DFT results

We ran r2SCAN+rVV10 on pyrochlore Lu2Sn2O7(110) deposited on ferroelectric orthorhombic HfO2(110) and found that its work per unit area to separate the interface into two free surfaces is 2.08 J/m², its smallest cross-interface atomic separation is 1.97 Å and its interface dipole (ID) is -0.343 eV.

When cubic MgAg(110) deposited on trigonal MgCl2(0001) is calculated with r2SCAN+rVV10 (remark: this method failed a lab check: work of separation), the work per unit area to separate the interface into two free surfaces is 0.187 J/m².

We ran r2SCAN+rVV10 on trigonal SnS2(0001) deposited on zinc-blende ZnTe(110) and found that its work per unit area to separate the interface into two free surfaces is 0.175 J/m², its smallest cross-interface atomic separation is 3.55 Å and its interface dipole (ID) is 0.0430 eV.

We ran r2SCAN+rVV10 on cubic Ca(100) deposited on monoclinic HfTe3(001) and found that its work per unit area to separate the interface into two free surfaces is 1.67 J/m², its smallest cross-interface atomic separation is 3.11 Å and its CPD is -2.08 eV.

When hexagonal BeO(10-10) deposited on orthorhombic YAlO3(110) is calculated with r2SCAN+rVV10, the work per unit area to separate the interface into two free surfaces is 1.90 J/m², the smallest cross-interface atomic separation is 1.63 Å and the interface dipole (ID) is 1.90 eV.

When F-43m ZnSe(110) on Pcca BiGaO3(001) is calculated with r2SCAN+rVV10, the work per unit area to separate the interface into two free surfaces is 0.883 J/m², the smallest cross-interface atomic separation is 1.97 Å and the interface dipole (ID) is 0.510 eV.

When SrF2(111) covered by La(001) is calculated with r2SCAN+rVV10 (remark: this method failed a lab check: a work of adhesion's change between two substrates), the reversible work per unit area to separate the interface into two free surfaces is 0.710 J/m², the adhesion work (no more than twice the surface energy of the metal) is 0.713 J/m² and the Young's contact angle is 98.7 deg.

We ran r2SCAN+rVV10 on zircon-type YVO4(100) deposited on hexagonal In2Se3(10-10) and found that its work per unit area to separate the interface into two free surfaces is 0.374 J/m², its smallest cross-interface atomic separation is 2.16 Å and its interface dipole (ID) is -0.275 eV.

We ran r2SCAN+rVV10 on Pnma YScO3(110) on Pmc21 AlGaN2(100) [wurtzite (11-20)] and found that its work per unit area to separate the interface into two free surfaces is 2.66 J/m², its smallest cross-interface atomic separation is 1.77 Å and its interface dipole (ID) is -1.96 eV.

When Im-3m Fe(100) on I4/mmm Ba2SnO4(001) is calculated with r2SCAN+rVV10 (remark: this method failed a lab check: work of separation), the work per unit area to separate the interface into two free surfaces is 1.04 J/m².

We ran r2SCAN+rVV10 on Ti2N(111) covered by Ta(110) and found that its reversible work per unit area to separate the interface into two free surfaces is 4.06 J/m², its adhesion work (no more than twice the surface energy of the metal) is 4.06 J/m², its Young's contact angle is 65.1 deg and its metal–substrate distance is 1.16 Å.

We ran r2SCAN+rVV10 on 4H SiC(0001)A deposited on cubic BP(111)B and found that its work per unit area to separate the interface into two free surfaces is 5.59 J/m², its smallest cross-interface atomic separation is 1.74 Å and its interface dipole (ID) is -0.679 eV.

We ran r2SCAN+rVV10 on rhombohedral Ba3As2O8(0001) deposited on orthorhombic BaPdS2(110) and found that its work per unit area to separate the interface into two free surfaces is 0.476 J/m², its smallest cross-interface atomic separation is 2.69 Å and its interface dipole (ID) is -1.56 eV.

We ran r2SCAN+rVV10 on Fm-3m Pt(110) on F-43m ZnSe(110) (remark: this method failed a lab check: work of separation) and found that its work per unit area to separate the interface into two free surfaces is 2.09 J/m².

When rock-salt NdS(100) deposited on bcc Mo(110), lattice match 2 is calculated with r2SCAN+rVV10, the work per unit area to separate the interface into two free surfaces is 1.94 J/m², the smallest cross-interface atomic separation is 2.58 Å and the CPD is -2.12 eV.

We ran r2SCAN+rVV10 on cubic YbHg(110) deposited on orthorhombic RuSb2(110) (remark: this method failed a lab check: work of separation) and found that its work per unit area to separate the interface into two free surfaces is 1.64 J/m².